Sn₃SiGe₄ (#215) / RPBE (remark: doubtful: it includes the strain energy of another functional's geometry) / excess enthalpy over a mechanical mixture of F4̄3m SiGe and F4̄3m SnGe 31.97 meV atom⁻¹